Calculations on Al6Re (Cmcm) (0.2 at.% Re-rich) with RPBE + transition-state theory with r2SCAN vibrations (remark: the same calculation in r2SCAN missed its lab check on diffusion in compounds; a lower path may exist) yield an activation energy for net-transport (non-tracer) diffusion of whole formula units along the b axis at 300 °C of 2.46 eV, a log10 of the mass-transport (not tracer) diffusion coefficient of whole formula units in cm²/s at 100 °C along the b axis of -34.8, a log10 of the mass-transport (not tracer) diffusion coefficient of whole formula units in cm²/s at 300 °C along the b axis of -23.2 and a log10 of the mass-transport (not tracer) diffusion coefficient of whole formula units in cm²/s at 400 °C along the b axis of -20.0.